Computed values

- 1T-Sc2CCl2 in P-3m1: r2SCAN+rVV10 splitting of the top two valence bands 0.00 eV
- C10H22N4O8 in #1: r2SCAN+rVV10 splitting of the top two valence bands 0.15 eV
- YBr3 in #148: r2SCAN+rVV10 splitting of the top two valence bands 0.11 eV
- BeCuRbSe2 in #67: r2SCAN meta-GGA splitting of the top two valence bands 0.90 eV
- Ca3NaSbO6 in #167: r2SCAN meta-GGA splitting of the top two valence bands 0.00 eV
- Fr4PoS in P4/mmm: r2SCAN+rVV10 splitting of the top two valence bands 0.00 eV
- Li2NaSbBr6 in #146: r2SCAN+rVV10 splitting of the top two valence bands 0.70 eV
- ThPm3Rb3Se8 in #166: r2SCAN+rVV10 splitting of the top two valence bands 0.00 eV